## Cs2AuAlH6 [Cm]
HSE06 results
incompressibility: 7 GPa